Computed values

We ran r2SCAN+SOC on an Ag(W) center in beta-BW in Cmcm, #63 (1 in 14) (remark: doubtful: it includes the strain energy of another functional's geometry) and found that its substitutional energy is 3.16 eV.
We ran HISS on the (010) surface plane of GeO₄Sr₂ in Fddd, #70 (7.8 Å film) and found that its calculated minimum direct energy gap is 4.726 eV.
When a (100) film of TaNb2W2Mo (about 10 Å thick (on the ordered crystal's own axes)) is calculated with HSE06, the DOS within ~0.2 eV of EF is 0.915 states/eV per atom.
When Cu2Sb-type MnAlGe in P4/nmm is calculated with r2SCAN, the DOS within ~0.4 eV of EF is 0.340 states/eV per atom, the spin polarization ratio near the Fermi energy is 32.95 %, the G_VRH is 73.82 GPa, the VRH Young's modulus is 181.4 GPa, the C11 is 176.1 GPa and the C12 is 77.92 GPa.
We ran HSE06 on a neutral V(Mg) center (20-fold site) in Ag₂Al₇Mg₃ in R-3m, #166 (48-atom cell) and found that its DOS within ~0.4 eV of EF is 0.302 states/eV per atom.
When a neutral V(Ta) center in Ge₃TaTi₄ in I4/mcm, #140 (32-atom cell, from the pure elements) is calculated with r2SCAN, the E_f is 1.99 eV.
We ran PBEsol+SOC on the (10-11) surface of U2PN2 in P-3m1 (8.7 Å film) (remark: doubtful: the average over energy may be far from the value at the Fermi level itself, and can even change the other way) and found that its DOS within ~0.2 eV of EF is 1.927 states/eV per atom.
We ran r2SCAN on the (10-10) surface plane of CoNi₃ in R-3m, #166 (5.6 Å film) and found that its average nearest-neighbour interatomic distance is 2.392 angstrom, its distance between the top and bottom atomic planes of the slab is 4.803 angstrom and its shortest interatomic distance is 2.360 angstrom.
We ran r2SCAN+SOC on the (311) surface of PtIn2 in Fm-3m (9.6 Å film) and found that its DOS within ~0.2 eV of EF is 0.521 states/eV per atom.
We ran PET-MAD-S 1.6 (machine-learned potential) on a neutral V(Ge) center (site 5 of 5) in ordered Sn₀.₁₂₅Ge₀.₈₇₅ in C2/m, #12 (32-atom cell, Ge-rich) (remark: doubtful: a label or description may not fit the structure that was computed) and found that its E_f is 1.94 eV.
When a neutral V(Pt) center (site 1 of 2) in Pt₂Se₁₀Ta₂Ti in P1, #1 (30-atom cell) is calculated with r2SCAN+rVV10, the DOS within ~0.4 eV of EF is 0.288 states/eV per atom.
We ran r2SCAN+rVV10 on Cs2MnBr6 in Fm-3m (remark: doubtful) and found that its directional harmonic mean hole mass ⟨1/mh*⟩⁻¹ is 1.575 m_0.
When a Cd(Ga) center (site 3 of 3) in Ca₂Ga₄SiZn₃ in C222, #21 (1 in 12) is calculated with PBEsol, the DOS within ~0.4 eV of EF is 0.259 states/eV per atom.
When the (10-10) surface plane of CeLi₃Sb₂ in P-3m1, #164 (7.9 Å film) is calculated with HSE06, the maximum local spin moment is 1.000 μ_B.
When CoFe₃Ni₃ in R3m, #160 is calculated with MACE-MPA-0 (machine-learned potential), the average volume per atom is 11.4 Å3/atom.
When the (100) surface plane of CV₃ in Pnma, #62 (8.2 Å film) is calculated with HSE06, the DOS within ~0.2 eV of EF is 0.453 states/eV per atom.
We ran MACE-MPA-0 (machine-learned potential) on PdCu5Ag3 in Imm2 and found that its G_VRH is 34.13 GPa, its VRH Young's modulus is 93.02 GPa, its largest normal-mode wavenumber at the simulation cell's Brillouin-zone center is 184.7 cm^-1, its E_mix (ref. PdCu₈ and PdAg₈, both I4/mmm) is 81.20 meV/atom, its Voigt-Reuss-Hill Poisson ratio ν_VRH is 0.363 and its polycrystalline P-wave velocity is 4.079 km/s.
When the (11-20) surface plane of CuInPd₂ in P3m1, #156 (4.4 Å film) is calculated with PBEsol, the DOS within ~0.2 eV of EF is 0.909 states/eV per atom.
We ran HSE06 on a Cd(Nb) center in cubic perovskite BaNbO₃ in Pm-3m, #221 (1 in 8) (remark: doubtful: it includes the strain energy of another functional's geometry) and found that its substitutional energy is 2.28 eV.
When BIr₆Zr₂ in Fm-3m, #225 is calculated with HSEsol, the DOS within ~0.2 eV of EF is 0.295 states/eV per atom.
We ran rMS-RPBEl on an Ag(Mg) center (next to 2 Al, 2 In and 8 Mg) in ordered Mg₃In₀.₅Al₀.₅ in P4/mmm, #123 (16.7% Ag) and found that its DOS within ~0.4 eV of EF is 0.382 states/eV per atom.
When the (100) surface plane of Cu₇Ni₃ in C2/m, #12 (12.4 Å film) is calculated with r2SCAN, the average nearest-neighbour interatomic distance is 2.441 angstrom, the distance between the top and bottom atomic planes of the slab is 11.07 angstrom and the shortest interatomic distance is 2.388 angstrom.
We ran BLYP on RuCo2NiRh2Al6 in Pmm2 and found that its DOS within ~0.4 eV of EF is 0.356 states/eV per atom.
When a neutral V(Sn) center in MgPtSn in F-43m, #216 (24-atom cell) is calculated with LAK (remark: doubtful), the DOS within ~0.4 eV of EF is 0.453 states/eV per atom.
We ran PBEsol on the (10-11) surface plane of Co₂Y₃ in P-3m1, #164 (9.8 Å film) and found that its DOS within ~0.2 eV of EF is 0.775 states/eV per atom.
We ran r2SCAN on a Li(As) center (4-fold site) in As₄Cd₂Ge in Pnma, #62 (1 in 16) and found that its substitutional energy is 0.60 eV.
We ran AM05 on a C(Ga) center in Ga₂S₂Te in I4₁md, #109 (1 in 16) and found that its total spin magnetic moment of the cell is 1 μ_B and its maximum local spin moment is 0.361 μ_B.
When the (11-20) surface plane of MgPbS₃Sn in P3m1, #156 (5.9 Å film) is calculated with HSE06, the E_vac − E_VBM is 4.53 eV.
When an In(Al) center (site 3 of 3) in Al₃GaN₆Sc₂ in P4mm, #99 (1 in 12) is calculated with HSE06, the substitutional energy is 3.51 eV.
We ran HSE12s on an Ag(Zn) center in TaTi₂Zn₆ in P6/mmm, #191 (1 in 18) and found that its DOS within ~0.4 eV of EF is 0.503 states/eV per atom.
When the (11-20) surface of HfTa2NbC4 in R3m (6.3 Å film) is calculated with PBEsol, the surface formation energy is 3.65 J/m2.
When a neutral Liᵢ center in GeO₁₆SiSn₁₂ in P3m1, #156 (30-atom cell, from the pure elements) is calculated with HSE06 (remark: doubtful: it includes the strain energy of another functional's geometry), the E_f is -0.16 eV.